DFT results

Q: What does PBE give for tetragonal potassium mercury titanium telluride (K2HgTiTe4) [I-42m] ((001) biaxial strain, ε = -1.5%)?
A: The strain normal to the (001) plane is 0.774 %.

Task: estimate the PBEsol result for tetragonal tungsten oxide (WO3) [P4/nmm] ((001) biaxial strain, ε = -1.5%).
Answer: strain normal to the (001) plane 1.435 %

Q: What does PBE give for tetragonal strontium zirconium vanadium oxide (Sr2ZrVO6) [P4/mmm] ((001) biaxial strain, ε = +1.5%)?
A: The strain normal to the (001) plane is -0.849 %.

Task: estimate the PBE result for tetragonal intermetallic Mn3Co3Pt2 [P4mm] ((001) biaxial strain, ε = -1%) (remark: not the ground state).
Answer: strain normal to the (001) plane 1.210 %

Q: What does PBE+D3(BJ) give for tetragonal BiOBr ((001) biaxial strain, ε = +0.8%)?
A: The strain normal to the (001) plane is -1.360 %.

Task: estimate the PBEsol result for tetragonal lead hafnium titanium oxide (Pb2HfTiO6) [I4/m] ((001) biaxial strain, ε = +0.8%).
Answer: strain normal to the (001) plane -0.592 %

Q: What does PBE give for CuAu-ordered Ga2PAs [P-4m2] ((001) biaxial strain, ε = +0.8%)?
A: The strain normal to the (001) plane is -0.671 %.

Task: estimate the PBEsol result for tetragonal cesium nickel oxide (Cs2NiO2) [I4/mmm] ((001) biaxial strain, ε = -1.6%).
Answer: strain normal to the (001) plane 1.214 %

Task: estimate the PBE result for RuPdGe [P4/nmm] (+1.5% biaxial strain in the (001) plane).
Answer: strain normal to the (001) plane -1.972 %

Task: estimate the PBEsol result for tetragonal lead tin titanium oxide (Pb2SnTiO6) [P4mm] ((001) biaxial strain, ε = +2%).
Answer: strain normal to the (001) plane -2.150 %

Task: estimate the PBEsol result for Mn3FeNi4 [P4/mmm] (+2% biaxial strain in the (001) plane).
Answer: strain normal to the (001) plane -3.267 %

Q: What does PBE give for tetragonal strontium ruthenium oxide (SrRuO3) [I4/mcm] ((001) biaxial strain, ε = -2.4%)?
A: The strain normal to the (001) plane is 2.135 %.

Task: estimate the PBEsol result for BaNi2As2 [C2/m] (+2.4% biaxial strain in the (001) plane).
Answer: strain normal to the (001) plane -1.899 %

Task: estimate the LDA result for tetragonal Ca2CuO2Cl2 [I4/mmm] ((001) biaxial strain, ε = +2%) (remark: doubtful).
Answer: strain normal to the (001) plane -1.935 %

Task: estimate the LDA result for tetragonal hafnium zirconium titanium oxide (Hf2ZrTiO8) [P-42m] ((001) biaxial strain, ε = -0.5%).
Answer: strain normal to the (001) plane 0.327 %

Task: estimate the PBE result for tetragonal gallium aluminum arsenide (Ga2AlAs3) [I-4m2] ((001) biaxial strain, ε = +2%).
Answer: strain normal to the (001) plane -1.793 %

Task: estimate the PBEsol result for tetragonal hafnium zirconium nitride (HfZrN2) [P4/mmm] ((001) biaxial strain, ε = -2%).
Answer: strain normal to the (001) plane 0.859 %

Task: estimate the r2SCAN result for tetragonal intermetallic CuNi3Zn4 [I4/mmm] ((001) biaxial strain, ε = +0.8%).
Answer: strain normal to the (001) plane -1.185 %

Task: estimate the PBE result for tetragonal lanthanum yttrium aluminum oxide (LaYAl2O6) [P4/mmm] ((001) biaxial strain, ε = -1.5%).
Answer: strain normal to the (001) plane 1.065 %

Q: What does r2SCAN give for tetragonal potassium palladium chloride (K2PdCl4) [P4/mmm] ((001) biaxial strain, ε = +0.75%)?
A: The strain normal to the (001) plane is -0.477 %.

Q: What does PBEsol give for tetragonal HfO2 ((001) biaxial strain, ε = +2%)?
A: The strain normal to the (001) plane is -0.744 %.

Task: estimate the PBE result for tetragonal niobium copper silicide (Nb5Cu4Si4) [I4/m] ((001) biaxial strain, ε = +0.5%).
Answer: strain normal to the (001) plane -0.442 %

Q: What does r2SCAN give for tetragonal barium titanium tin oxide (Ba2TiSnO6) [P4/mmm] ((001) biaxial strain, ε = +2%)?
A: The strain normal to the (001) plane is -1.252 %.

Q: What does LDA give for tetragonal mercury tin selenide (Hg2SnSe4) [I-4] ((001) biaxial strain, ε = -3%)?
A: The strain normal to the (001) plane is 3.660 %.